Calculated properties

Calculations on a Ga atom (bonded to 4 O at 1.82 to 1.86 Å) in low-density amorphous structure of InGaZnO4 at 4.75 grams per cubic centimetre (undefected host, quenched structure no. 2) with DFT-r2SCAN (remark: such values missed their lab check; a learned potential made the glass) yield a ⁷¹Ga NMR quadrupolar coupling parameter C_Q of -16.3 MHz and a quadrupole asymmetry parameter η of 0.50.